oxidation by aqueous Br$_{2}$ of the Si–Si bond in silicon modeled as a Si(SiH$_{3}$)(OH)$_{2}$–SiH$_{3}$ cluster, one-step oxidation, [etchant] = 1 M, 3 extra explicit H2O; ωB97M-V/SMD//B3LYP-D4 (remark: this method missed its lab check); free energy of the pre-reaction complex with respect to the isolated reactants at 25 °C: 22.6 kJ mol⁻¹; relative Gibbs energy of the TS referenced to separated reactants (2 Si-Br bonds formed, Si-Si bond broken, Br-Br bond broken, 25 °C): 70.3 kJ mol⁻¹; G$_{rel}$ of the product complex (25 °C, reference: infinitely separated reactants): -331.7 kJ mol⁻¹